| Compound | Symmetry | System | Functional | Electronic DOS in a window of about ±0.4 eV centered on the Fermi energy [states/eV per atom] |
|---|---|---|---|---|
| trigonal SrCa3Zn8 | P3m1 | Va_Zn (q = 0) (site 4 of 4), 36-atom cell | r2SCAN | 0.450 |
| cubic PdCu4Sb | F-43m | Pd_Sb (q = 0), 24-atom cell | r2SCAN | 0.394 |
| NbRu3Ni2Al4 | Amm2 | neutral Al vacancy (next to 6 Al, 2 Ni and 6 Ru), 40-atom cell | HSE06 | 0.296 |
| Pd3Se4 | R-3m | neutral Se-on-Pd antisite (next to 6 Se), 28-atom cell | r2SCAN+rVV10 | 0.416 |